Compound, System, Theory, Remark, Reaction enthalpy at 298 K [kJ/mol]
Pt(CH₃)₂(cod)(g) + Al(C₂H₅)₃(g) → Pt(C₂H₅)(CH₃)(cod)(g) + Al(C₂H₅)₂(CH₃)(g), "cod: 1,5-cyclooctadiene", PBE0-D3(BJ)//ωB97X-D3(BJ), not checked against measurements, -8.2
gas-phase insertion Co(tmeda)Cl2 + SiF2 → Co(SiClF2)(tmeda)Cl, tmeda: tetramethylethylenediamine, PBE0-D3(BJ)//ωB97X-D3(BJ), the same calculation in ωB97M-V missed its lab check on transition metals' reaction enthalpies, -134.7